Simulation summary

Task: estimate the DFT-PBE result for orthorhombic ZnVZr [#74] (remark: doubtful: the cell and its end members may not have kept one structure).
Answer: ΔH_mix relative to ZrV2 (Fd-3m) and ZrZn2 (Fd-3m) 20.36 meV per atom